Calculated properties

DFT-PBEsol run on Sn2Si3C2Ge3 (space group R3m), (11-20) surface, 5.6 Å film finished: E_vac − EF = 4.69 eV
DFT-r2SCAN run on Ge4TeS3Se4, sheet (remark: doubtful) finished: E_vac − EF = 5.72 eV
LDA+SOC run on bcc In, (001) surface, d_slab = 9.3 Å finished: E_vac − EF = 4.14 eV [observed: In (phase not stated): work function = 4.12 eV (polycrystal or average over low-index faces)]
DFT-PBE run on molybdenum rhenium sulfide MoReS₄ (space group Cm), 2D slab, 2 layers thick finished: E_vac − EF = 4.43 eV
DFT-PBEsol run on Cu-Sn-Bi compound Cu₂SnBi (space group P-6m2), (11-20) surface, d_slab = 4.2 Å finished: E_vac − EF = 4.49 eV
optB88-vdW run on WMoSi4 (space group P4/mmm), (110) surface, 4.5 Å film finished: E_vac − EF = 4.59 eV
DFT-r2SCAN run on ThCoSi3 (space group I4mm), (100) surface, 12.4 Å film finished: E_vac − EF = 3.94 eV
revPBE run on NbWMo, (010) film, about 9 Å thick (on the ordered crystal's own axes) finished: E_vac − EF = 4.12 eV
rev-vdW-DF2 run on TaSiC2 (space group R3m), (11-20) surface, 9.6 Å film finished: E_vac − EF = 4.28 eV
DFT-PBEsol run on purple plague (AuAl₂), (111) surface, d_slab = 3.5 Å (remark: doubtful: the k-mesh, or the interpolation on it, may be too coarse) finished: E_vac − EF = 4.13 eV
DFT-PBE run on SiSSe, iodine on the selenium site (ISe) in a sheet, 1 out of 12 (remark: doubtful) finished: E_vac − EF = 5.27 eV
DFT (LDA) run on C14 Laves phase TiFe2 (space group P63/mmc), (10-10) surface, 4.0 Å film finished: E_vac − EF = 4.34 eV
DFT-PBE run on In-Au-Bi compound InAu₂Bi (space group P-6m2), (11-20) surface, d_slab = 6.6 Å finished: E_vac − EF = 4.31 eV
PBE+D3(BJ) run on HfSnS₂Se₂ (space group Cm), 2D slab, thickness 1 layer (remark: doubtful) finished: E_vac − EF = 6.01 eV
DFT-PBE run on Os₂P₂NCl (space group Pc), (010) surface, d_slab = 11.2 Å finished: E_vac − EF = 5.04 eV
DFT-PBEsol run on D022 ZrAl3 (space group I4/mmm), (100) surface, 4.0 Å film finished: E_vac − EF = 3.99 eV [observed: ZrAl3 (phase not stated): work function = 3.31 eV (1400 K, approximate)]
DFT-PBEsol run on Cu-Al compound Cu₃Al (space group P2₁/m), (010) surface, d_slab = 6.7 Å finished: E_vac − EF = 4.34 eV
DFT-PBEsol run on manganese ruthenium phosphide MnRuP₂ (space group Pmn2₁), (100) surface, d_slab = 4.4 Å (remark: doubtful) finished: E_vac − EF = 4.80 eV
optB88-vdW run on L11 NiCu (space group R-3m), (10-10) surface, d_slab = 3.6 Å finished: E_vac − EF = 4.95 eV
vdW-DF-C09 run on Ru-Co compound RuCo₄ (space group C2/m), (001) surface, d_slab = 15.8 Å finished: E_vac − EF = 4.16 eV
DFT-PBE run on Co-Pt-Al compound Co₂PtAl (space group Pmmm), (110) surface, d_slab = 8.5 Å finished: E_vac − EF = 4.68 eV
DFT-PBEsol run on chalcopyrite ZnSnAs2 (space group I-42d), (110) surface, 6.2 Å film finished: E_vac − EF = 4.93 eV
vdW-DF-C09 run on α-CuV2O6 (space group P-1), (100) surface, 6.7 Å film finished: E_vac − EF = 6.20 eV
DFT-PBE run on palladium telluride PdTe₂ (space group P-3m1), (11-20) surface, d_slab = 10.1 Å finished: E_vac − EF = 4.63 eV
DFT-PBE run on titanium nickel silicide TiNiSi₄ (space group R-3m), (11-20) surface, d_slab = 7.3 Å finished: E_vac − EF = 4.54 eV
DFT-PBEsol run on Co-Ni-Al compound CoNiAl₂, (110)-oriented slab, ca. 8 Å thick, outermost aluminum exchanged for iron finished: E_vac − EF = 4.95 eV
DFT-PBEsol run on C14 Mg₂Y (space group P6₃/mmc), (10-10) surface, d_slab = 15.6 Å finished: E_vac − EF = 3.39 eV
DFT (LDA) run on TiSSe, 2D slab finished: E_vac − EF = 5.70 eV
DFT (LDA) run on B2 YIr, (110) surface, d_slab = 9.6 Å finished: E_vac − EF = 3.48 eV
DFT-r2SCAN run on iron arsenide FeAs₄ (space group C2/c), (001) surface, d_slab = 20.7 Å (remark: doubtful) finished: E_vac − EF = 4.97 eV
DFT-PBEsol run on Mg-Hg compound MgHg₂ (space group I4/mmm), (100) surface, d_slab = 5.9 Å finished: E_vac − EF = 3.96 eV
DFT-PBE run on calcium cobalt arsenide CaCo₂As₂, (101)-oriented slab, about 11 Å thick, orientation given in the ordered crystal's axes, with antimony in place of the outermost arsenic (remark: doubtful: the cell isn't fully relaxed) finished: E_vac − EF = 4.32 eV